We ran LAK on RuV2Ti [F-43m, no. 216] and found that its volume is 14 A^3/atom.

When strontium aluminum niobate [Fm-3m, no. 225] is calculated with HSE06, the onset energy of strong light absorption (abs. coeff. 10/μm) is 5.372 eV, the reflectivity R(λ = 589 nm) is 11.49 %, the refractive index at a wavelength of 589 nm is 2.025, the imaginary refractive index (589 nm) is 0.000, the refractive index at a wavelength of 193 nm is 1.912 and the imaginary refractive index (193 nm) is 1.399.

When Pt5Os [Cmmm, no. 65] is calculated with SOGGA11, the volume is 15 A^3/atom.

We ran PET-MAD-S 1.6 (machine-learned potential) on VMoB4 [P6/mmm, no. 191] and found that its minimum optical phonon frequency ω_min at the Γ point (imaginary modes negative) is 75.22 cm^-1.

When CdMgSSe [P3m1, no. 156] (at p = 3 GPa) is calculated with r²SCAN, the minimum optical phonon frequency ω_min at the Γ point (imaginary modes negative) is 25.07 cm^-1, the mean high-frequency relative permittivity is 4.824 and the directionally averaged long-wavelength refractive index is 2.196.

When Au8TiZrSc2 [I4/mmm, no. 139] is calculated with HSEsol, the density of states within about 0.4 eV of the Fermi energy is 0.232 states/eV per atom, the spin polarisation near the Fermi level is 1.56 % and the maximum local spin moment is 0.939 μB.

When SiGe [P-6m2, no. 187] is calculated with GFN1-xTB (tight binding), the volume is 23 A^3/atom.

We ran SevenNet-0 (machine-learned potential) on AuCrHf2C [P4/mmm, no. 123] (at p = 4 GPa) (remark: without LO-TO splitting) and found that its highest-frequency Γ mode without LO–TO splitting is 721 cm^-1.